Calculated properties

## LiNaSO4 (I-4)
hybrid DFT (HSE06) results
electron effective mass: 0.61 electron masses

## Cs2ZnGeCl6 (Fm-3m)
DFT (LDA) results
electron effective mass: 0.29 electron masses

## sodium lead chloride Na2PbCl4 (Cmmm)
WC results
remark: doubtful
electron effective mass: 0.70 electron masses

## lithium beryllium phosphide LiBeP (P4/nmm), +0.75% uniaxial strain along [001]
DFT-PBEsol results
electron effective mass: 0.32 electron masses

## KSr2SbO (P4/mmm)
hybrid DFT (HSE06) results
electron effective mass: 0.19 electron masses

## lithium cadmium aluminum sulfide LiCd2AlS4 (I-42m)
hybrid DFT (HSE06) results
electron effective mass: 0.25 electron masses

## Sr2CuO2Cl (R-3m)
TASK results
electron effective mass: 1.21 electron masses

## barium aluminum tantalum oxide Ba2AlTaO6 (P4/mmm)
DFT (LDA) results
remark: doubtful
electron effective mass: 0.41 electron masses

## indium gallium phosphide In2Ga3P5 (R3m)
DFT-PBEsol results
electron effective mass: 0.11 electron masses

## Ba4SrAu2S4O4 (Immm)
DFT (r2SCAN) results
electron effective mass: 0.39 electron masses

## CuZnInSe3 (Cm)
TASK results
electron effective mass: 0.12 electron masses

## Mg2Pb2SeTe3 (P-4m2)
r²SCAN+rVV10 results
electron effective mass: 0.64 electron masses